wurtzite Al0.67Sc0.33N(0001) grown on Mo(110) and capped with Al(111), under short-circuit conditions, 8 cation planes thick, ordered alloy with zigzag chains of the rarer cation, bcc Mo and fcc Al strained to fit the film, abrupt single-domain model, polarized away from the top interface / r2SCAN+rVV10 (remark: not checked against measurements) / mean out-of-plane polar cation-anion offset in the bulk: 0.50 Å
wurtzite-phase Zn0.67Mg0.33O (0001) layer between two grounded Re (0001) contacts, thickness: 8 cation planes, alloy ordering: zigzag chains of the minority cation, electrodes: hcp Re strained to the film, domain state: single / r2SCAN+rVV10 (remark: not checked against measurements) / mean out-of-plane polar cation-anion offset in the bulk: 0.61 Å
tetragonal P4mm PbZr0.5Ti0.5O3(001) ferroelectric capacitor with Ni(001) electrodes under short-circuit boundary conditions, thickness 17 cation planes, PbO termination, alloy modelled as an ordered structure, fcc Ni electrodes lattice-matched to the film, single-domain / r2SCAN+rVV10 (remark: not checked against measurements) / mean out-of-plane polar cation-anion offset in the bulk: 0.42 Å
shorted parallel-plate capacitor made of (0001)-oriented WZ Al0.67Sc0.33N and (111)-oriented, titanium-terminated TiN electrodes, 8 cation planes thick, ordered alloy with zigzag chains of the rarer cation, rock-salt TiN strained to fit the film, single domain, with Al in place of the metal of the electrode's first plane at its top interface, polarized away from the top interface / r2SCAN+rVV10 (remark: not checked against measurements) / mean out-of-plane polar cation-anion offset in the bulk: 0.50 Å
Pt(111)/wz-AlN(0001)/Pt(111) heterostructure under short-circuit conditions, 8 cation planes thick, fcc Pt strained to fit the film, abrupt single-domain model, with 1 N removed and 1 O added for each outermost cation at its top interface, polarized toward the top interface / r2SCAN+rVV10 (remark: not checked against measurements) / mean out-of-plane polar cation-anion offset in the bulk: 0.59 Å